| formula | symmetry | system | method | remark | result |
|---|---|---|---|---|---|
| Si–N bond cleavage in the silicon oxynitride cluster model Si(NHSiH3)(OSiH3)(OH)-NHSiH3 by HF together with H3O⁺ in aqueous solution | - | 3 more waters included explicitly, 1 mol dm⁻³ etchant with its components already associated, proceeds associatively | ωB97M-V/SMD//B3LYP-D4 | this method missed its lab check | electronic energy of the post-reaction complex with respect to the separated reactants -163.3 kJ/mol |
| anatase TiO2 | - | complex of the O vacancy and Mg incorporated on the Ti sublattice (V_O–Mg_Ti), charge 0, atom: O with 2 Ti at 1.88 Å and 1 Mg at 2.01 Å, 2.0 Å from the defect | HSE06 ΔSCF on r2SCAN geometries | such values missed their lab check | change in oxygen 1s binding energy from its perfect-crystal value -0.39 eV |
| 2H-MoSe2 (P63/mmc) with As on 1.56% of the Se sites (5.0×10²⁰ cm⁻³) | - | bulk layered crystal, periodic array of neutral dopants, at the undoped r2SCAN+rVV10 lattice, no spin-orbit coupling | r2SCAN on r2SCAN+rVV10 geometries | the same calculation in HSE06 missed its lab check | calculated Δ(E_C − E_V) of the pristine host with the same density p of jellium-compensated holes 0.007 eV |
| gas-phase reaction SiMe3(NEt2) + NH3 → SiMe3(NH2) + HNEt2 | - | - | CCSD(T)//PBE0-D3(BJ) | not checked against measurements | reaction enthalpy at 298 K -1.3 kJ/mol |
| amorphous In2O3 | - | O atom (bonded to 3 In at 2.05 to 2.16 Å), defect-free, quenched sample 3 | r2SCAN | such values missed their lab check; a learned potential made the glass | nuclear quadrupole coupling constant C_Q of ¹⁷O 5.60 MHz; electric field gradient asymmetry parameter 0.23 |
| silicon (001) (clean, 2x1 reconstruction) | - | band of the As-H stretch of AsH2 bonded to Si (the lower in wavenumber of 2 such; one mode per cell) at the reacting site after the step AsH3(g) → AsH2* + H* (at the two atoms of one dimer (bare Si and bare Ge)), 2.4 nm² surface cell | rev-vdW-DF2 | the product may have lower forms | band position (harmonic approximation) 2009 1/cm |
| bond-breaking step that turns adsorbed Ti(NH3)Cl3 into adsorbed Ti(NH2)Cl3 plus hydrogen adatom on N/Ti-terminated TiN(100) | - | - | r2SCAN+rVV10//rev-vdW-DF2 | the same calculation in rev-vdW-DF2 missed its lab check | E_a from the adsorbed reactant 0.47 eV |
| aqueous conversion of [Ru(OH)3(H2O)3]⁺ (octahedral, triplet) to [Ru(OH)3(H2O)3]⁺ (octahedral, singlet) | - | - | ωB97M-V/SMD//B3LYP-D4 with no outer waters | not checked against measurements | standard Gibbs free energy change at 25 °C 4.5 kJ/mol |
| Al3 Ni5 | Cmmm | Ni vacancy (V_Ni), Wyckoff 4h Ni site, lattice parameter a smaller than b | RPBE + defect scattering theory | not checked against measurements | average residual resistivity per at.% over crystal directions, dilute limit 17.8 μΩ cm per at.% |
| alpha-Al2O3 | - | Cr incorporated on the Al sublattice (Cr_Al), charge state 0, 3 unpaired spins, defect concentration 1e20 cm⁻³ | PBEsol (partly with r2SCAN force constants) + T-matrix and Boltzmann transport | the same calculation in r2SCAN missed its lab check; leaves out scattering by the defect's spin or reorientation | average defect scattering rate of 2 THz phonons from mass contrast alone 0.076 ns⁻¹; average defect scattering rate of 3 THz phonons from mass contrast alone 0.47 ns⁻¹; average defect scattering rate of 4 THz phonons from mass contrast alone 2.0 ns⁻¹; average defect scattering rate of 6 THz phonons from mass contrast alone 33 ns⁻¹; average defect scattering rate of 8 THz phonons from mass contrast alone 59 ns⁻¹; average defect scattering rate of 12 THz phonons from mass contrast alone 28 ns⁻¹ |
| bilayer of MoSSe (Se-Mo-S from the bottom) on WSe2 sliding from AbA BcB to AbA CaC stacking | - | atomic planes listed from the bottom, A/B/C for anions, layers strained to share one in-plane unit cell | optB86b-vdW | not checked against measurements | unit-cell parameter 3.260 angstrom; shift in the vacuum electrostatic potential step, Δ(V_above − V_below) 88.3 mV; switchable 2D polarization (half the absolute change in out-of-plane dipole moment per unit area) 0.391 pC/m |
| zinc-blende InAs | F-43m | Fe on In's site | DD-RSH-CAM | spin-orbit coupling matters here, and is left out; less sure for a partly filled d or f shell; this method missed its lab check | charge-state transition level (0/−) referenced to the VBM 0.27 eV; charge-state transition level (0/−) under the CBM 0.27 eV |
| the reaction Ir(CH2CHCHCH2)(Cp)* + O* → Ir(Cp)* + CH2CHCH(CH2)O* on Ir(111) | - | - | harmonic transition-state theory on RPBE//rev-vdW-DF2 | the path may rise further; only an estimate, as no saddle converged | log10 k_fwd (s⁻¹ per site, unit coverages) at 200 °C 3.3; log10 k_fwd (s⁻¹ per site, unit coverages) at 300 °C 5.0; log10 k_fwd (s⁻¹ per site, unit coverages) at 400 °C 6.2; log10 of the reverse reaction rate per site in s⁻¹ at unit coverages and 300 °C -12.7 |
| layered hexagonal phase of AlN with a lanthanum cation fraction of 16.7%, constrained to stay flat | - | +2% biaxial strain relative to the wurtzite phase's (0001) plane, one Al40La8N48 SQS cell | HSE06 on r2SCAN+rVV10 geometries | not checked against measurements | valence band maximum relative to that of the wurtzite film, aligned at the anions 0.47 eV; conduction band minimum relative to that of the wurtzite film, aligned at the anions 0.10 eV |
| gas-phase ion-pair formation e⁻ + ZrCpBr → ZrCp⁺ + Br⁻ + e⁻ | - | - | r2SCAN-D4//ωB97X-D3(BJ) | not checked against measurements | thermochemical threshold E_th(0 K) 7.10 eV |
| SiMe3(OMe) adsorbed on α-cristobalite SiO2(101) with 2.4 OSiMe3 and 2.4 OH per nm² | - | non-dissociative adsorption, θ = 0.61 nm⁻² | CCSD(T)-corrected RPA+rSE//r2SCAN+rVV10 | not checked against measurements; distant slab atoms move, so it may depend on the cell's size; one of several forms of this termination | adsorption energy E_ads (negative = exothermic) -0.56 eV |
| gaseous FeBr2(CO)⁻ | - | quartet, anion of: dibromo(carbonyl)iron | ωB97X-D3(BJ) | - | center–ligand internuclear distance R(Fe–Br) 2.421 angstrom; Fe–C distance 1.813 angstrom; θ_Br-Fe-Br 126 deg; bromine–iron–carbon angle 117 deg |
| monoclinic ZrO2 | P21/c | interstitial Na (Na_i) | HSE06 | a lower state may be missing; a further charge may be stable; this method missed its lab check | maximum stable charge state, q_max 1 e; lower limit of the stable charge states 0.00 e |
| Ga DB backed by three N atoms near the interface of Si3N4 with the polar faces of GaN | - | 0.6 Å into the GaN from interface 1, the Ga face, (0001), of GaN against Si3N4, total charge 0, reaction: among the atoms of Ga-H + HF, a step that breaks Ga-H, Ga-F, Si-F and N-H and forms Ga-F and H-H | r2SCAN+rVV10 | one path at one site in one model; not checked against measurements | energy of the initial state with respect to a lone neutral passivated site and a free HF molecule -1.00 eV; energy of the reaction end point, taking the isolated charge-neutral passivated site plus HF(g) as zero -0.54 eV; total-energy change from separated reactants to separated products -1.17 eV |
| S substituting for Si at the coincidence interface of tetragonal MoSi2(110) with N-terminated wurtzite AlN(000-1) | - | interfacial solute density of one atom per 0.71 nm², 4:9 surface cells in coincidence at 0.1°, AlN side strained by -2.8% and -3.1% | r2SCAN | not checked against measurements; an idealized interface, with no sites tried inside the AlN | segregation energy at the most stable site, relative to a substitutional site in bulk MoSi2 (negative = favorable segregation) -1.43 eV |
| ZrSi2 | Cmcm | Zr vacancy | r2SCAN + defect scattering theory | not checked against measurements | average residual resistivity per at.% over crystal directions, dilute limit 44.7 μΩ cm per at.%; specific residual resistivity along the a axis (dilute limit) 33.0 μΩ cm per at.%; Δρ_0,b/c in the dilute limit 74.4 μΩ cm per at.%; out-of-plane (c-axis) residual resistivity per at.%, dilute limit 26.6 μΩ cm per at.% |
| Cu(111) (clean surface) | - | reaction [C6H6N]* + HfCp2Cl2 → Cl* + [C6H6N]Hf(C5H5)2Cl (HfCp2Cl2 = dichlorobis(cyclopentadienyl)hafnium) at a full inhibitor layer of aniline (bound by aniline → C6H6N* + ½ H2; 5.4 per nm²), less one molecule per cell,, surface cell area 1.48 nm² | r2SCAN+rVV10 | a surface atom is drawn up, over an unknown barrier; an inhibitor lifts off the surface, over an unknown barrier; an unconfirmed saddle | Bader charge of the reacting Cu atom at the transition state 0.63 e; Bader charge of the reacting N atom at the transition state -1.26 e; Bader charge of the reacting Hf atom at the transition state 2.26 e; Bader charge of the reacting Cl atom at the transition state -0.67 e |
| pristine Si0.5Ge0.5(100) with tilted dimers in a p(2×2) arrangement | - | reaction BCl3 → BCl2* + Cl*, in-plane cell area 1.22 nm², pressure of the gas 10 Pa | transition-state theory on optB88-vdW//r2SCAN+rVV10 | r2SCAN+rVV10 missed its lab check on sticking probabilities; no saddle was found; one random arrangement of the alloy; the product can fall back, so it assumes a further step that takes 1 s | log10 of the net rate per site in s⁻¹ at 150 °C, ignoring competing reactions 4.4; log10 of the net rate per site in s⁻¹ at 250 °C, ignoring competing reactions 3.9; log10 of the net rate per site in s⁻¹ at 350 °C, ignoring competing reactions 1.6; log10 of the net rate per site in s⁻¹ at 450 °C, ignoring competing reactions -0.2 |
| second intermediate in the aqueous cleavage of the Si-O bond of Si(OH)3-OGa(OH)2(H2O) (a cluster model of a silicate of Ga) by acid hydrolysis with H3O⁺ | - | 3 further explicit waters, etchant at 1 mol/L, associative path; at this point: adduct | ωB97M-V/SMD//B3LYP-D4 | - | Wiberg index of the scissile Si–O bond to the leaving group 0.40; central Si atomic charge (IAO) 1.89 e; IAO-derived partial atomic charge on the O being displaced -0.81 e |
| Si2 Ti1 | Cmcm | H hopping between interstitial positions | r2SCAN+rVV10 on rescaled r2SCAN geometries | not checked against measurements | classical energy barrier to three-dimensional migration (no ZPE) 0.82 eV; ZPE-corrected 3D migration barrier (ZPE from r2SCAN) 0.78 eV |
| Bi adatom on a free-standing 1T-PtSe2 monolayer containing a single top-layer Se vacancy | - | - | RPBE on r2SCAN+rVV10 geometries | the same calculation in r2SCAN+rVV10 missed its lab check; may not be converged | maximum binding energy over all sites, relative to the free atom (positive = bound) 2.47 eV; relative energy of the permeation transition state (reference: isolated atom) 0.15 eV; energy relative to an adatom on the pristine sheet at its deepest site -2.26 eV; energy at the through-sheet saddle point with respect to an adatom on the defect-free sheet 0.36 eV |
| an isolated pair of neutral Sc and Pd atoms | - | lowest electronic state found, relative to the separate atoms | scalar-relativistic CCSD(T) | not checked against measurements | energy relative to the separated atoms at R = 1.3 Å 25.49 eV; energy relative to the separated atoms at R = 1.4 Å 14.47 eV; energy relative to the separated atoms at R = 1.5 Å 7.546 eV; energy relative to the separated atoms at R = 1.6 Å 3.252 eV; energy relative to the separated atoms at R = 1.8 Å -0.934 eV; energy relative to the separated atoms at R = 2 Å -2.282 eV |
| loss of H⁻ from InH(OH2) on gas-phase electron attachment to leave neutral In(OH2) | - | - | ωB97M-V//ωB97X-D3(BJ) | not checked against measurements | thermochemical threshold E_th(0 K) 1.87 eV |
| gaseous Sn(vinyl)2⁺ | - | doublet, cation of: divinyltin | ωB97X-D3(BJ) | - | ZPVE 2.273 eV |
| gas-phase dissociation SiMe(SH) → Si(SH) + CH3 | - | - | B2GP-PLYP-D3(BJ)//ωB97X-D3(BJ) | not checked against measurements | bond cleavage energy at 0 K 3.00 eV |
| amorphous mixed oxide of indium, gallium and zinc in the atomic proportions 2:1:2 | - | O atom (bonded to 1 In and 2 Ga; 3.26 Å from the defect) at an O vacancy holding two H (charge +2; as one H on metal and a hydroxyl; the missing O was bonded to 2 In, 1 Ga and 1 Zn; nearest metals Zn at 1.9 Å, In at 2.2 Å, Ga at 2.4 Å, In at 2.6 Å and Zn at 3.2 Å) | r2SCAN | such values missed their lab check; a learned potential made the glass | nuclear quadrupole coupling constant C_Q of ¹⁷O -2.88 MHz; electric field gradient asymmetry parameter 0.79 |
| CCH2CH2C(ads) → CCH2CHC(ads) + H(ads) on the Ru(0001) surface | - | - | harmonic transition-state theory on rev-vdW-DF2 | this method missed its lab check on barriers | log10(k_f/s⁻¹) at 200 °C 8.7; log10(k_f/s⁻¹) at 300 °C 9.5; log10(k_f/s⁻¹) at 400 °C 10.0; log10 of the reverse reaction rate per site in s⁻¹ at unit coverages and 300 °C 7.0 |